At the PBEsol level, TaTi₅Pt₂ (P4̄m2, tetragonal) shows a formation energy of -0.7 eV per atom. At the r²SCAN level, LaCdPS (R-3m) shows a formation energy of -1.4 eV per atom.